Computed values

1. reaction Al(EtCp)(CH3)2* → Al(EtCp)(CH3)* + CH3* on Al/Ru-terminated RuAl(110): harmonic transition-state theory on r2SCAN+rVV10//rev-vdW-DF2 (remark: the same calculation in rev-vdW-DF2 missed its lab check on barriers; the slab's lower magnetic state isn't used) log10 of the probability of reaction per surface impingement from the gas at 300 °C 0.0
2. transition state of hydrogen in-diffusion at the (100) surface of rhodium, 15.5 atoms of H per nm² adsorbed (9 per cell), weakest-bound atom between its most favourable site at most 2.15 Å below the surface and its most favourable site 2.15–4.3 Å below, the others remaining on the surface: rev-vdW-DF2 z(H) − z(top atoms of clean surface) -2.45 Å, closest hydrogen–rhodium contact distance 1.68 Å, distance from H to its nearest H neighbor in the adlayer 3.99 Å, Bader effective charge of H -0.10 e